With r2SCAN meta-GGA, we obtain for Bi18Zr27Cs2N18 [P3m1, No. 156] a volume of 22.6 Å³ per atom.

Calculations on Si2AsH4 [Fddd] with r2SCAN meta-GGA yield a density of 1.03 g/cm³, an energy above competing phases of 28 meV/atom and a cohesive energy of 3.09 eV/atom.